* 4H-SiC (P6_3mc), Ni_i, 4H, Q = +1, 1 unpaired e⁻, carrier–phonon scattering omitted, trace/3 of the tensor: HSE06 (partly with r2SCAN force constants) + T-matrix and Boltzmann transport (remark: the same calculation in r2SCAN missed its lab check on dopants that give free carriers; the defect's scattering is probably a little low; leaves out scattering by the defect's spin or reorientation; rough, as its electronic state depends on the k-points) threshold defect concentration (lowering the lattice thermal conductivity at 300 K by 10%) 1.9e+18 cm⁻³, threshold defect concentration (lowering the lattice thermal conductivity at 300 K by 50%) 4.1e+19 cm⁻³
* rhombohedral ZnInGaO4 (R3m), Pt_Ga, ordered model, q = 0, 1 unpaired electron(s), direction-averaged: HSE06 (partly with r2SCAN force constants) + T-matrix and Boltzmann transport (remark: the same calculation in r2SCAN missed its lab check; leaves out scattering by the defect's spin or reorientation; the real, disordered material conducts heat much less well) threshold defect concentration (lowering the lattice thermal conductivity at 300 K by 10%) 1.4e+19 cm⁻³, threshold defect concentration (lowering the lattice thermal conductivity at 300 K by 50%) 3.5e+20 cm⁻³